First-principles data

When the reaction Si$_{3}$H$_{8}$(a) + I(a) → SiH$_{3}$SiH$_{2}$SiH$_{2}$(a) + HI(a) on Sc/Si-terminated (010) ScSi (axis setting c < a < b) is calculated with harmonic transition-state theory on rev-vdW-DF2 (remark: this method missed its lab check on barriers; an adsorbate has partly split; the path's real top is probably higher; only an estimate, as no saddle converged), the log10 of the reverse reaction rate per site in s⁻¹ at unit coverages and 300 °C is 8.3. When AP-stacked bilayer MgCl$_{2}$ along the sliding path from AbC AcB to AbC BaC (sites lettered from the bottom, anions in capitals) is calculated with DFT (LDA) (remark: not checked against measurements; the LDA lacks long-range dispersion), the interlayer binding energy is 6.59 meV/Å². We ran DFT-HSE06 on a near-interface Ge vacancy in SiO$_{2}$/Ge(001) (0.8 Å into the Ge from interface 1, at a site bonded to 2 Ge + 2 O) (remark: one site in one model; includes a wider rearrangement of the stack; the carrier is trapped on other atoms nearby; not converged with the cell's size; this method missed its lab check) and found that its effective correlation energy U (negative for negative-U behavior), charge state 0 is 0.59 eV. When the reaction La-O + HCl → La-Cl + H-O of one molecule with one La-O bond in La$_{2}$Si$_{2}$O$_{7}$ (amorphous) (at one 2.43 Å bond picked for a low transition state, with the attacked La bonded to 9 O, and the leaving O to 1 Si and 2 La at angles of 103° and 110° to the bond) is calculated with r²SCAN+rVV10 (remark: this method missed its lab check on reaction energies; a learned potential made the glass; other bonds change too; the search is unsure in glasses with a metal; the molecule falls apart with no barrier; the attacked bond doesn't fully break), the reaction Gibbs energy at 25 °C and 1 bar partial pressure of each gas is -0.88 eV, the reaction Gibbs energy at 400 °C and 1 bar partial pressure of each gas is -0.31 eV and the reaction Gibbs energy at 900 °C and 1 bar partial pressure of each gas is 0.41 eV. We ran r²SCAN molecular dynamics on the recoil ejection of Mo from the surface of surface obtained by adding 10.1 S atoms per nm² to bare Mo(100) (kick along the outward normal to the Mo atom, which has 9 Mo-Mo and 4 Mo-S bonds to the surface and lies 1.56 Å below the highest atom, 0.79 nm² cell at 0 K, one trajectory after a recoil of 11.1 eV) and found that its maximum force opposing ejection of the Mo atom is 5.49 eV/Å, its vertical rise Δz of Mo at maximum force is 0.77 angstrom, its off-normal flight angle at the point of Mo escape is 22 °, its parallel kinetic energy E$_{∥}$ of Mo on clearing the surface is 0.16 eV, its slab KE as Mo clears the surface is 2.07 eV and its maximum displacement magnitude among slab atoms when the Mo recoil has just cleared the surface is 0.26 angstrom. When a Nb substitutional on Sn neighboring a Zn substitutional on Sn in cassiterite (tin dioxide) (charge 0, spin 1/2, about Cs symmetry, nucleus: O with 2 Sn at 2.14 to 2.17 Å and 1 Zn at 2.27 Å, with the most spin) is calculated with DFT-HSE06, the smallest-magnitude principal value of the ¹⁷O hyperfine tensor is 81.2 MHz, the principal component of A(¹⁷O) with the second-largest magnitude is 83.3 MHz, the principal component of A(¹⁷O) with the largest absolute value is -318 MHz and the A$_{iso}$^core(¹⁷O) is 115 MHz. When a Zn atom (bonded to 4 O; 2.53 Å from the defect) at an O vacancy (charge +2; the missing O was bonded to 5 Zn; nearest metals Zn at 2.0 Å, Zn at 2.1 Å, Zn at 2.1 Å, Zn at 2.5 Å and Zn at 2.5 Å) in a-In-Zn-O (cation ratio In:Zn = 1:2) is calculated with HSE06 on r²SCAN geometries (remark: such values missed their lab check; a learned potential made the glass; includes a lasting rearrangement of the glass; the sign means little, as η is near 1), the ⁶⁷Zn quadrupole coupling constant (C_Q) is -31.2 MHz. When a Mg substitutional on Hf neighboring a W substitutional on Hf in monoclinic hafnium oxide (#14) (charge 0, atom: O with 1 W at 1.82 Å, 1 Hf at 2.16 Å and 1 Mg at 2.38 Å, 1.8 Å from the defect) is calculated with PBEsol ΔSCF on r²SCAN geometries (remark: such values missed their lab check), the O 1s binding energy shift with respect to the corresponding site in the pristine bulk is 0.60 eV and the O 1s BE shift referenced to the mean over O sites in the pristine host is 0.36 eV. When a Si vacancy near the interface of SiO2 on 4H-SiC(1-100) (1.0 Å into the 4H-SiC from interface 1, at a site bonded to 3 C + 1 O) is calculated with DFT-HSE06 (remark: one site in one model; the defect moves or rebonds away from this site; includes a wider rearrangement of the stack; this method missed its lab check), the E(+1/0) − E$_{V}$, with E$_{V}$ of amorphous SiO$_{2}$ is 3.74 eV, the trap depth below the conduction band of amorphous SiO$_{2}$, +1/0 transition is 3.73 eV, the (0/-1) charge transition level above the VBM of 4H-SiC is 2.26 eV, the thermodynamic charge-transition level ε(0/-1) below the conduction-band minimum of 4H-SiC is 0.87 eV, the E(0/-1) − E$_{V}$, with E$_{V}$ of amorphous SiO$_{2}$ is 4.41 eV and the trap depth below the conduction band of amorphous SiO$_{2}$, 0/-1 transition is 3.06 eV. We ran r²SCAN ΔSCF on the metal atom (of those within 4 Å) whose 1s level changes most at an O vacancy (charge +2) in a-InGaZnO$_{4}$ (low density, 4.75 g/cc) (remark: not checked against measurements; a learned potential made the glass; without the cell's charged background, about 0.2 eV higher per unit of positive charge; some sites aren't minima in HSE06; some sites include a lasting rearrangement of the glass) and found that its mean In 3d core-level binding-energy shift over 13 In sites (relative to the In mean in the defect-free film) is 0.64 eV, its lowest In 3d binding energy shift among 13 In sites with respect to the In average in the defect-free film is 0.04 eV, its In 3d core-level shift (CLS) from the mean In 3d BE of the defect-free film, maximum across the 13 sites that are In is 1.08 eV and its In 3d BE shift vs. the defect-free film's In mean (average of the 4 sites with 5 O as bonded neighbors) is 0.64 eV. We ran DFT-r2SCAN on Ca diffusion by exchange with a vacancy in rhodium aluminide (#221) (on Rh's site, paired with a vacancy of Rh) (remark: this method missed its lab check; may not be converged with the cell's size; an upper bound) and found that its Q at fixed vacancy concentration is 3.37 eV. We ran ωB97M-V/SMD//B3LYP-D4 on the third activated complex formed as the H$_{2}$F$_{3}$⁻ ion breaks the Si–N bond of Si(NHSiH$_{3}$)$_{2}$(NH$_{2}$)-NHSiH$_{3}$ (a cluster mimicking silicon nitride) in aqueous solution (3 further explicit waters, etchant at 1 mol/L, associative path; at this point: Si-N breaks) and found that its Wiberg bond index of the Si–N bond to the leaving group is 0.12, its central Si atomic charge (IAO) is 1.84 e and its IAO charge on the leaving N is -1.02 e. We ran HSE06-D3(BJ) on r²SCAN+rVV10 geometries on a bilayer of H-MoSTe (S-Mo-Te from the bottom) in AbA CaC stacking (sites lettered from the bottom, anions in capitals) (remark: not checked against measurements; rough, as the gap is nearly or fully closed) and found that its electrostatic potential difference (vacuum above minus vacuum below) is 3016.3 mV. When the reaction O-H* + Al(iBu)3 → O-Al(iBu)2* + isobutane (first ligand exchange) on α-Al$_{2}$O$_{3}$(0001) hydroxylated to 15.3 bridging OH/nm² (1.37 nm² cell) is calculated with RPBE//r²SCAN+rVV10 (remark: r2SCAN+rVV10 missed its lab check on barriers), the activation energy from the adsorbed state is 0.96 eV, the barrier height measured from the separated reactants is 1.55 eV, the activation barrier for the reverse reaction, starting from the adsorbed products is 2.77 eV and the overall ΔE‡ including the desorption step (greatest rise from any state to any that follows it) is 1.55 eV. We ran r²SCAN+rVV10 on perovskite-type SrHfO$_{3}$ with 1 W on the Hf sublattice and 1 vacancy on the Sr sublattice per 8 formula units (lowest arrangement found, stress-free, space group P1, pseudocubic axes a ≤ b ≤ c) (remark: not checked against measurements) and found that its lattice parameter along the a axis is 4.044 angstrom, its b is 4.052 angstrom, its lattice constant c is 4.066 angstrom, its V$_{f}$.u. is 66.63 Å^3, its average cation–anion–cation bond angle between linked octahedra is 160.7 ° and its greatest deviation of any interaxial angle from 90° is 0.2 °. We ran ωB97M-V/SMD//B3LYP-D4 with no outer waters on the reaction of [Mn(H$_{2}$O)$_{6}$]³⁺ with C$_{2}$H$_{4}$NO$_{2}$⁻ in water to give [Mn(C$_{2}$H$_{5}$NO$_{2}$)(OH)(H$_{2}$O)$_{4}$]²⁺ and H$_{2}$O (ligand, in any protonation state: glycinate) (remark: this method missed its lab check; the method's mean absolute error on like measurements is 9.3 log units) and found that its log10 of the association constant at 25 °C is 29.9 and its standard Gibbs free energy change for the reaction at 25 °C is -170.5 kJ mol⁻¹.